Simulation summary

[HSE06] ThRb2F6 (P-62m): calculated band gap = 8.66 eV
[r2SCAN] NiPI7 (P63): volume = 44.3 Å³/atom
[r2SCAN+U] IrNiBa2O6 (C2/m): calculated least direct gap = 0.75 eV
[r2SCAN] Re2MgBa3O9 (P-3m1): energy of formation = -2.58 eV/atom
[r2SCAN+rVV10] AlMn2RbO6 (Cmcm): volume = 13.9 Å³/atom
[r2SCAN+rVV10] Pb4CuRb3 (Pmmn): volume = 38.9 Å³/atom
[r2SCAN] Ba2O(O2) (P-6m2): density = 5.47 g/cm³, energy above competing phases = 153 meV/atom, cohesive energy = 4.72 eV/atom
[HSE06] plumbous hydroxide (Pb(OH)2) (Aea2): calculated band gap = 3.77 eV
[r2SCAN+rVV10] K2Se2 (P-62m): volume = 33.8 Å³/atom
[rev-vdW-DF2] HSBr (P21): energy of formation = -0.04 eV/atom
[r2SCAN] MnRbOF (Cc): energy of formation = -2.17 eV/atom
[r2SCAN+rVV10] SrLiAs (P63/mmc): net moment = 0.00 μB/atom